Task: estimate the r²SCAN result for LaYRh2As2 in Pmm2, orthorhombic (superlattice with 2/2 periodicity).
Answer: mean distance from Y to its 12 nearest neighbours 3.159 Å